Simulation summary

[DFT-r2SCAN] monoclinic Ca2O2F2 in C2/m: conduction-band density-of-states effective mass = 2.8 m0, conduction-band effective DOS at room temperature = 1.2e+20 per cm³, energy difference between the first and second conduction bands = 1.69 eV, m_h = 2.1 m0, m*_DOS,h = 4.3 m0, N_v at room temperature = 2.2e+20 per cm³
[DFT-r2SCAN] NaCuScCl6 in C2: conduction-band density-of-states effective mass = 18 m0, conduction-band effective DOS at room temperature = 1.9e+21 per cm³, splitting between the lowest CB and the next like-spin CB = 2.58 eV, m_h = 5.1 m0, m*_DOS,h = 10 m0, N_v at room temperature = 8.4e+20 per cm³
[DFT-r2SCAN] trigonal NpAlBaO6 in P312: conduction-band density-of-states effective mass = 12 m0, conduction-band effective DOS at room temperature = 1.1e+21 per cm³, energy difference between the first and second conduction bands = 0.73 eV, m_h = 3.9 m0, m*_DOS,h = 5.3 m0, N_v at room temperature = 3.1e+20 per cm³
[DFT-r2SCAN] monoclinic Ta2O9Te2 in P21/c: conduction-band density-of-states effective mass = 3.6 m0, conduction-band effective DOS at room temperature = 1.7e+20 per cm³, energy difference between the first and second conduction bands = 0.00 eV, m_h = 9.9 m0, m*_DOS,h = 14 m0, N_v at room temperature = 1.3e+21 per cm³